A neutral Al-on-Ta antisite in TiTaAl6 [P4/mmm] (32-atom cell, from the pure elements) was studied in SCAN (remark: doubtful: it includes the strain energy of another functional's geometry), where its formation energy E_f equals 1.85 eV. TlI [Cmcm] was studied in PET-OMat-S (machine-learned potential) (remark: doubtful: it includes the strain energy of another functional's geometry), where its formation energy from the elements equals -0.76 eV/atom. Experimentally, TlI (Cmcm) has a formation enthalpy of -29.7 kcal/mol (298 K). Within MACE-MPA-0+D3(BJ) (machine-learned potential), the Mg2CdZnO4(11-20) surface [P3m1] (8.3 Å thick film) is found to have a surface energy per unit area of 1.26 J/m². the Ta2CS(11-20) surface [R-3m] (11.3 Å thick film) was studied in DFT (r2SCAN), where its theoretical energy band gap equals 0.00 eV. the ordered Sn0.5Ge0.5(0001) surface [R-3m] (7.1 Å film with H-terminated surfaces) was studied in DFT-PBEsol, where its electron affinity χ equals 4.46 eV. the CuO(101) surface [P4_2/mmc] (5.1 Å thick film) was studied in DFT (r2SCAN) (remark: doubtful: it includes the strain energy of another functional's geometry), where its surface energy per unit area equals 0.72 J/m². Within DFT-PBEsol, the (010) surface of SnSiO4 [Cmmm] (9.7 Å film) is found to have an electron affinity χ of 5.71 eV. Within DFT (LDA), the Y4AgHg2In(11-20) surface [R-3m] (10.3 Å thick film) is found to have a N(E) within ~0.2 eV of EF of 1.155 states/eV per atom. Within DFT-PBEsol, a neutral Mg vacancy in perovskite KMgF3 [Pm-3m] (40-atom cell) is found to have a total spin moment per cell of 2 Bohr magnetons and a maximum spin magnetic moment on a single atom of 0.195 Bohr magnetons. WGeSi [I4mm] was studied in DFT (LDA), where its N(E) within ~0.2 eV of EF equals 0.150 states/eV per atom and its mean Fermi speed equals 5.009 10⁵ m/s. Within RPBE, the MoSi2-type Ti2Zn(110) surface [I4/mmm] (4.3 Å thick film) is found to have a N(E) within ~0.2 eV of EF of 1.881 states/eV per atom. the Al2O3(11-20) surface [R3m] (6.1 Å thick film) was studied in DFT-PBE, where its mean nearest-neighbour (NN) spacing equals 1.791 Å, its separation of the film's two opposite outermost atomic planes equals 4.998 Å and its smallest interatomic separation equals 1.696 Å.